Cs3Mg3CH3Br8 (Ama2); r2SCAN+rVV10; D_calc: 3.97 g cm⁻³; energy above the convex hull of competing phases: 19 meV per atom; cohesive energy: 3.39 eV/atom
HfCoH2 (Cmcm, no. 63); r2SCAN meta-GGA; D_calc: 10.74 g cm⁻³; energy above the convex hull of competing phases: 12 meV per atom; cohesive energy: 4.35 eV/atom; DOS at EF: 0.20 per eV per atom
MgPt3Cu2 (Cmmm, no. 65); r2SCAN meta-GGA; D_calc: 14.51 g cm⁻³; energy above the convex hull of competing phases: 12 meV per atom; cohesive energy: 4.87 eV/atom; DOS at EF: 0.38 per eV per atom
Ag14Sb12O37 (P1, no. 1); r2SCAN meta-GGA; D_calc: 7.02 g cm⁻³; energy above the convex hull of competing phases: 32 meV per atom; cohesive energy: 3.86 eV/atom
ZrSiS (P4/nmm, no. 129); r2SCAN meta-GGA; D_calc: 4.90 g cm⁻³; cohesive energy: 5.79 eV/atom; DOS at EF: 0.12 per eV per atom; vs experiment: density 4.96 g/cm³ (tetragonal, calculated from X-ray cell)
SrTh13RuS13 (R3, no. 146); r2SCAN+rVV10; D_calc: 9.09 g cm⁻³; energy above the convex hull of competing phases: 30 meV per atom; cohesive energy: 6.65 eV/atom; DOS at EF: 0.62 per eV per atom
Li3CaLuSiN4 (C2/m, no. 12); r2SCAN meta-GGA; D_calc: 5.02 g cm⁻³; energy above the convex hull of competing phases: 141 meV per atom; cohesive energy: 4.62 eV/atom
Ni6CdSnN2 (Fm-3m); r2SCAN meta-GGA; D_calc: 9.00 g cm⁻³; energy above the convex hull of competing phases: 15 meV per atom; cohesive energy: 4.27 eV/atom; DOS at EF: 0.33 per eV per atom